| Compound | Space group | Theory | Remark | E − E(P2 ordering) [meV per atom] |
|---|---|---|---|---|
| ordered In0.5Al0.25Ga0.25P0.5As0.5 | Cmm2, No. 35 | B3LYP | doubtful: it includes the strain energy of another functional's geometry | 0.807 |